O vacancy with added H near the amorphous SiO2/amorphous InGaZnO4 interface (model 2), at a depth of 2.1 Å in amorphous InGaZnO4 from interface 2 by r²SCAN (remark: one site in one model; a lower structure may be missing; the passivant doesn't stay bonded at the defect; its depth differs with its charge; not checked against measurements) → H binding energy with E_F at the valence band edge of a-InGaZnO4 (free-atom reference, positive = bound) 4.21 eV, energy gain on capture of a free H atom (positive if bound), Fermi level at the centre of the a-InGaZnO4 gap 3.46 eV, detachment energy of hydrogen as a free atom when the Fermi level lies at the conduction band edge of amorphous InGaZnO4 2.70 eV